* FeBe (space group P4/mmm), (001) surface: r2SCAN surface energy 2.50 J/m²
* CaPbMg14Te16 (space group P-4m2): r2SCAN volume 35.2 Å³ per atom